magnesium zinc oxide (Mg$_3$Zn$_4$O$_7$) in Cm, Cm chemical order, 48% hetero-pairs | MACE-MPA-0 (machine-learned potential) | formation energy -2.08 eV per atom
barium iron silicide (BaFeSi) in P2$_1$/c | DFT-PBE | formation energy -0.13 eV per atom
lithium aluminum lead oxide (LiAlPb$_2$O$_6$) in Pmm2 | DFT-PBE | formation energy -1.31 eV per atom
titanium zirconium germanide (TiZrGe$_2$) in P-6m2 | DFT-PBEsol | formation energy -0.49 eV per atom
Ge$_2$ZrTiO$_6$ in I4mm | DFT-PBEsol | formation energy -2.27 eV per atom
hafnium zirconium nitride (HfZr$_5$N$_6$) in P2/m | DFT-r2SCAN (remark: doubtful: it includes the strain energy of another functional's geometry) | formation energy -1.93 eV per atom
Ba2ScTaO6 in P4/mmm | revTPSS (remark: doubtful: it includes the strain energy of another functional's geometry) | formation energy -3.18 eV per atom
SbB$_5$P$_6$ in Amm2 | DFT-PBE (remark: doubtful: it includes the strain energy of another functional's geometry) | formation energy 0.45 eV per atom
Ga5PAs4 in I-4m2 | DFT-PBEsol | formation energy -0.33 eV per atom
MoSeTe in P-3m1 | PBE+rVV10L | formation energy -0.44 eV per atom
magnesium silver tin selenide (MgAg$_2$SnSe$_4$) in C2/m | DFT-PBEsol (remark: doubtful: it includes the strain energy of another functional's geometry) | formation energy -0.43 eV per atom
tantalum niobium oxide (TaNbO$_5$) in Cm | MACE-MPA-0 (machine-learned potential) | formation energy -2.79 eV per atom
PbZnSSe in P3m1 | DFT-PBE | formation energy -0.52 eV per atom
Fe$_2$Pt$_3$Pd$_3$ intermetallic in P4mm | DFT-PBEsol | formation energy -0.13 eV per atom
CuAg$_2$TeS$_3$Br in Cm | DFT-PBEsol | formation energy -0.18 eV per atom
hafnium titanium vanadium nitride (HfTiVN$_3$) in P3m1 | PET-OMAD-S (machine-learned potential) | formation energy -1.66 eV per atom
tin molybdenum selenide (SnMoSe$_4$) in P2$_1$/m | DFT (LDA) (remark: doubtful: it includes the strain energy of another functional's geometry) | formation energy -0.36 eV per atom
Ti3V3GeSi2 in P-62m | DFT-PBEsol | formation energy -0.59 eV per atom
copper tin oxide (CuSnO$_2$) in P4mm | DFT-r2SCAN (remark: doubtful: it includes the strain energy of another functional's geometry) | formation energy -0.92 eV per atom
Li$_8$SrMgB$_4$O$_{12}$ in P2/m | DFT-PBE | formation energy -2.40 eV per atom
MnZrO$_2$Br$_2$ in Pmm2 | vdW-DF-cx | formation energy -2.21 eV per atom
HfTaSi$_3$Ge in Cm | PET-OMat-S (machine-learned potential) | formation energy -0.37 eV per atom
GeSiO$_3$ in Pm-3m | revPBE | formation energy -1.53 eV per atom
tungsten platinum selenide (WPtSe$_4$) in P2/m | DFT-PBEsol (remark: doubtful: it includes the strain energy of another functional's geometry) | formation energy -0.17 eV per atom
Mg2ScTaO6 in Pmm2 | DFT (LDA) (remark: doubtful: it relaxed to a cell whose proportions differ from the given one's by over 8%) | formation energy -3.10 eV per atom
Cu2Mn3NbO8 in P63mc | PBE+U | formation energy -1.93 eV per atom
Cd$_3$HgSTe$_3$ in Pm | revPBE+D3(BJ) (remark: doubtful: it includes the strain energy of another functional's geometry) | formation energy -0.26 eV per atom
PbGeF8 in C2/m | DFT (LDA) | formation energy -2.23 eV per atom
Sn$_2$Si$_2$CGe$_3$ in Pm | DFT-PBE (remark: doubtful: it includes the strain energy of another functional's geometry) | formation energy 0.25 eV per atom
InGaPSb in Pm | DFT-PBE (remark: doubtful: it includes the strain energy of another functional's geometry) | formation energy -0.17 eV per atom
magnesium zinc selenide (MgZnSe$_2$) in Cm | MACE-MPA-0 (machine-learned potential) | formation energy -0.98 eV per atom
Zr$_4$GeO$_{10}$ in Immm | DFT-r2SCAN | formation energy -3.12 eV per atom